First-principles data

At the r²SCAN level, Ca2Pt3Ga [R-3m] shows a mean atomic volume of 18.5 Å^3/atom.
According to r²SCAN, MgRh2Sb [P4/mmm] has a maximum ρλ over the transport axes of 19.5 ×10⁻¹⁶ Ω m².
At the r²SCAN level, Bi2MnGeS6 [R3] shows a C11 of 92.5 GPa, a C12 of 59.7 GPa, a C13 of 31.3 GPa, a C33 of 69.3 GPa, a C44 of 15.9 GPa and a C14 of 6.1 GPa.
According to r2SCAN+rVV10, C16H16Cl2N4 [P-1] has a mean C Bader volume of 9.3 Å3, a mean H Bader volume of 6.7 Å3, a mean N Bader volume of 14.4 Å3 and a mean Cl Bader volume of 30.5 Å3.
At the r2SCAN+U shifted to the HSE06 gap level, Mo2O2(PO4)(P2O7) [P2_1/c] shows a static refractive index n(0) of 1.85, an electronic dielectric constant of 3.41, a real refractive index (589 nm) of 2.00, a Δn(λ → ∞) of 0.084, a birefringence at 589 nm of 0.124 and a direct absorption onset at α = 1 μm⁻¹ of 1.07 eV.
According to r2SCAN shifted to the HSE06 gap, InGaS3 [P6_1] has a n(E ⊥ c) at 589 nm of 2.47 and a c-axis refractive index at 589 nm of 2.45.
According to r²SCAN, Sr3GaAlSn2 [Imm2] has a visible light transmittance of a 10 nm film of 25 %, a width of the hyperbolic region of 0.46 eV and a mean imaginary part of the interband dielectric function from 800 to 2500 nm of 7.9.
At the r²SCAN level, Pb4Sn2Ta2O13 [Imm2] shows an average electron effective mass of 0.36 mₑ.
At the r²SCAN level, TaV5Mo2 [I4/mmm] shows an interband imaginary permittivity ε″ at 3 eV of 22 and an interband imaginary permittivity ε″ at 5 eV of 15.
At the r2SCAN+U shifted to the HSE06 gap level, Fe5Ti3O12 [P1] shows a RI at 589 nm (vibration direction 37° from a) of 2.08, a refractive index at 589 nm in a direction 30° from the b axis of 2.45 and a n at 589 nm along the indicatrix axis 47° from the crystallographic c axis of 2.54.
At the r2SCAN+rVV10 level, KAuSe3 [C2/c] shows a mean K Bader volume of 21.7 Å3, a mean Au Bader volume of 28.7 Å3 and a mean Se Bader volume of 30.2 Å3.
At the r2SCAN+U level, Rb2FePu3O12 [C2/m] shows a Rb-site V_zz of -0.55 ×10²¹ V/m², an EFG asymmetry parameter η at the Rb site of 0.32, an absolute value of eQV_zz/h at the rubidium nucleus of 1.78 MHz, a max. NQR freq. (Rb) of 0.905 MHz, a Fe-site V_zz of 3.84 ×10²¹ V/m² and an EFG asymmetry parameter η at the Fe site of 0.20.